Simulation summary

BaPtAuIn (R3m)
functional: r2SCAN
reflection dip wavelength λ_dip: 420 nm
reflectance R(λ_dip): 37 %

Y4BiAs2Se (P2/m)
functional: r²SCAN+rVV10
ΔH_f: -1.7 eV/atom

ZrNiIn2 (Cmcm)
functional: r2SCAN
44 component of the elastic stiffness tensor in Voigt notation: 58.3 GPa
55 component of the elastic stiffness tensor in Voigt notation: 99.1 GPa
66 component of the elastic stiffness tensor in Voigt notation: 50.4 GPa

Hf5Sn2C3 (R-3m)
functional: r2SCAN
centre of gravity of the occupied C 2p states with respect to the Fermi energy: -3.82 eV